Calculated properties

At the r2SCAN+rVV10 level, triclinic Ge₄Se₃S (P1̄, #2) shows an isochoric specific heat at 298 K of 0.339 J/(g K).

According to r2SCAN+rVV10, monoclinic strontium selenite (P2₁/c, #14) has an isochoric specific heat at 298 K of 0.459 J/(g K).